Simulation summary

When BaPd2As2 (P2/m) is calculated with PBE, the near-Fermi-level density of states (DOS, window half-width ≈ 0.4 eV) is 0.451 states/eV per atom.
We ran HSE03 on a slab model of the (11-20) surface of BeSiP2 (~11 Å thick, indexed on the ordered crystal's axes, outermost P replaced by As) and found that its calculated minimum direct energy gap is 1.391 eV.